First-principles data

## KAuCdS2(010) slab (space group P2/c), d_slab = 16.0 Å
HSE results
avg. NN distance rNN: 2.554 Å
distance between the top and bottom atomic planes of the slab: 15.29 Å
minimum interatomic distance: 2.313 Å

## potassium hexafluoronickelate(110) slab (space group Fm-3m), d_slab = 11.4 Å
HSE results
avg. NN distance rNN: 1.994 Å
distance between the top and bottom atomic planes of the slab: 10.93 Å
minimum interatomic distance: 1.757 Å

## Al5P4As(010) slab (space group Cm), d_slab = 5.8 Å
HSE results
avg. NN distance rNN: 2.347 Å
distance between the top and bottom atomic planes of the slab: 4.446 Å
minimum interatomic distance: 2.315 Å

## BaCdOS, (11-20)-oriented slab, thickness t ≈ 8 Å (ordered-cell indices), Pb substitution at the outermost Ba sites
GGA-PBEsol results
avg. NN distance rNN: 2.240 Å
thickness excluding van der Waals radii: 6.394 Å
shortest interatomic distance between a substituted site and the remainder of the film: 2.155 Å

## Pt8Te(001) slab (space group I4/mmm), d_slab = 5.9 Å
r²SCAN results
avg. NN distance rNN: 2.754 Å
distance between the top and bottom atomic planes of the slab: 4.122 Å
minimum interatomic distance: 2.721 Å

## Ti3Rh4Au(10-10) slab (space group R-3m), d_slab = 5.0 Å
r²SCAN results
avg. NN distance rNN: 2.415 Å
distance between the top and bottom atomic planes of the slab: 4.189 Å
minimum interatomic distance: 2.261 Å

## WCr3Al2C2 (space group P3m1), (11-20) surface, 5.7 Å film
GGA-PBEsol results
avg. NN distance rNN: 2.086 Å
distance between the top and bottom atomic planes of the slab: 4.552 Å
minimum interatomic distance: 1.880 Å

## CoPd2(001) slab (space group C2/m), d_slab = 5.9 Å
GGA-PBEsol results
avg. NN distance rNN: 2.508 Å
distance between the top and bottom atomic planes of the slab: 4.197 Å
minimum interatomic distance: 2.480 Å

## Al4PAsSb2(11-20) slab (space group P3m1), d_slab = 8.3 Å
HSE results
avg. NN distance rNN: 2.472 Å
distance between the top and bottom atomic planes of the slab: 7.169 Å
minimum interatomic distance: 2.289 Å

## Ta5Ru3(110) slab (space group P4/mmm), d_slab = 11.2 Å
r²SCAN results
avg. NN distance rNN: 2.652 Å
distance between the top and bottom atomic planes of the slab: 9.154 Å
minimum interatomic distance: 2.526 Å

## Rb2MnHgCl6(100) slab (space group Fm-3m), d_slab = 7.2 Å
r²SCAN results
remark: not the ground state; doubtful: the run may have ended in a false, metastable or unconverged electronic or spin state
avg. NN distance rNN: 2.574 Å
distance between the top and bottom atomic planes of the slab: 6.263 Å
minimum interatomic distance: 2.272 Å

## CoPTe(010) slab (space group P2_1/c), d_slab = 14.4 Å
r²SCAN results
avg. NN distance rNN: 2.293 Å
distance between the top and bottom atomic planes of the slab: 13.43 Å
minimum interatomic distance: 2.095 Å